First-principles data

formula & space group & functional & remark & energy relative to the composition-weighted average of Ca2Rh3Mg and Sr2Rh3Mg in their R-3m forms [meV atom⁻¹] \\
\hline
ordered Sr0.5Ca1.5Rh3Mg & R3m & TPSS & doubtful: it includes the strain energy of another functional's geometry & 4.526 \\
Ca1 Mg1 Rh3 Sr1 & R3m & rev-vdW-DF2 & doubtful: it includes the strain energy of another functional's geometry & 8.666 \\